First-principles data

MACE-MPA-0 (machine-learned potential) gives PdKCsH$_{2}$ (I4mm, no. 107) (remark: without LO-TO splitting) a highest Γ-point phonon frequency of 1690 cm^-1.